At the RPBE level, H2O2 on an otherwise clean Ni(111) surface (coverage 1.20 per nm², intact) (remark: at best metastable, as a reacted form is lower in r2SCAN+rVV10) shows a length of the shortest adsorbate-to-surface O-Ni bond of 2.21 Å.